Q: What does a mean-field microkinetic model on optB88-vdW//rev-vdW-DF2 (worse than guessing on published processes) give for thermal ALD, film: NiAl, starting surface: NiAl(100), Al-terminated, pulse sequence: Ni(CO)4, Al(C2H5)3 (doses: 10 Pa for 2 s then 100 Pa for 10 s, with 5 s purges) (remark: this model missed its lab check; growth from the precursor alone may be false; the model has no sink for the precursor's carbon, so any that stays limits growth; saturation is unsure, as dense layers rebuild the surface; unlimited, CVD-like growth from an endless supply of gas, off the film's composition, with solid C favoured; the amount may depend on the film's assumed reach; the co-reactant alone keeps depositing its own metal; not yet steady)?
A: The net areal density of Al atoms added per cycle at 400 °C is 600 atoms/nm² and the net areal density of Ni atoms added per cycle at 400 °C is 54 atoms/nm².

Q: What does a mean-field microkinetic model on r2SCAN+rVV10//rev-vdW-DF2 (worse than guessing on published processes) give for the thermal ALD process for RuAl with RuO4 as the first precursor and Al(C2H5)3 as the second reactant on Al- and Ru-co-terminated RuAl(110) (doses: 10 Pa for 2 s then 100 Pa for 10 s, with 5 s purges) (remark: this model missed its lab check; saturation is unsure, as dense layers rebuild the surface; the slab's lower magnetic state isn't used; no growth of RuAl, with solid Al2O3 favoured; that may be false, as this functional puts deposition too far uphill)?
A: The net areal density of Al atoms added per cycle at 100 °C is 0.00 atoms/nm², the net areal density of Ru atoms added per cycle at 100 °C is 0.00 atoms/nm², the net areal density of Al atoms added per cycle at 200 °C is 0.00 atoms/nm² and the net areal density of Ru atoms added per cycle at 200 °C is 0.00 atoms/nm².

Q: What does a mean-field microkinetic model on RPBE//rev-vdW-DF2 (worse than guessing on published processes) give for thermal ALD, film: Ni2Al3, starting surface: Ni2Al3(10-11), Al-terminated, pulse sequence: NiCl2, Al(CH3)3 (doses: 10 Pa for 2 s then 100 Pa for 10 s, with 5 s purges) (remark: this model missed its lab check; growth may be false or begin too cold, as the functionals may put it too far downhill; growth from the precursor alone may be false; saturation is unsure, as dense layers rebuild the surface; self-limited growth, off the film's composition, with solid C favoured; the amount may depend on the film's assumed reach; not yet steady)?
A: The net areal density of Al atoms added per cycle at 300 °C is 7.2 atoms/nm² and the net areal density of Ni atoms added per cycle at 300 °C is 7.3 atoms/nm².

Q: What does a mean-field microkinetic model on optB88-vdW//rev-vdW-DF2 (worse than guessing on published processes) give for thermal ALD of Al3Ti on Al-terminated Al3Ti(110) from Ti(CH3)Cl3, then Al(CH3)2Cl, then H2 (doses: 10 Pa for 2 s then 100 Pa for 10 s then 100 Pa for 10 s, with 5 s purges) (remark: this model missed its lab check; growth from the precursor alone may be false; the model has no sink for the precursor's carbon, so any that stays limits growth; saturation is unsure, as dense layers rebuild the surface; no growth of Al3Ti, with solid TiC favoured; that may be false, as this functional puts deposition too far uphill)?
A: The net areal density of Al atoms added per cycle at 100 °C is 0.0054 atoms/nm², the net areal density of Ti atoms added per cycle at 100 °C is 0.013 atoms/nm² and the net areal density of Ti atoms added per cycle at 200 °C is 0.012 atoms/nm².